Computed values

[HISS] H_i in a-In-Ga-Zn-O (In:Ga:Zn = 2:1:2), sample #1 (161 atoms), Fermi level at the CBM, relative to ½H₂ (remark: a learned potential made the glass; not checked against measurements; includes a lasting rearrangement of the glass): formation energy at the most stable site (charge -1, as a hydroxyl beside two trapped electrons) = 0.26 eV
[HSE06 (relaxed in HSE06)] interstitial H in amorphous In-Zn-O with an In/Zn atomic ratio of 2/1, sample #3 (168 atoms), Fermi level at the CBM, relative to ½H₂ (remark: a learned potential made the glass; not checked against measurements): formation energy at the most stable site (charge +1) = -1.91 eV, formation energy at the most stable site (charge -1, counting only the hydride at -1) = 0.86 eV, formation energy at the most stable site (charge -1, as a hydroxyl beside two trapped electrons) = -0.32 eV
[DD-PBE0] H_i in a-In-Ga-Zn-O (In:Ga:Zn = 1:3:6), sample #4 (154 atoms), Fermi level at the CBM, relative to ½H₂ (remark: a learned potential made the glass; not checked against measurements; includes a lasting rearrangement of the glass): formation energy at the most stable site (charge -1, as a hydroxyl beside two trapped electrons) = -1.51 eV
[hybrid DFT (HSE06)] interstitial H in amorphous InGaZnO4 (cooled at 3 K/ps), 168-atom sample no. 5, Fermi level at the conduction band minimum, against ½H2 (remark: a learned potential made the glass; not checked against measurements): formation energy at the most stable site (charge +1) = -0.83 eV, formation energy at the most stable site (charge -1, counting only the hydride at -1) = 0.67 eV